Simulation summary

According to DFT-r2SCAN, the (10-10) surface plane of CuPd6AuSn4 intermetallic (P-3m1, No. 164) (3.9 Å slab) has an average DOS within approximately ±0.2 eV of the Fermi level of 0.457 states/eV per atom.
According to rev-vdW-DF2, rock-salt AgF(0 0 1) (Fm-3m, No. 225) (7.3 Å slab) has an average DOS within approximately ±0.2 eV of the Fermi level of 0.238 states/eV per atom.